TiVCrMn (P4mm), Fe substituting for Mn, 1 in 8 by PBEsol => substitution energy -0.27 eV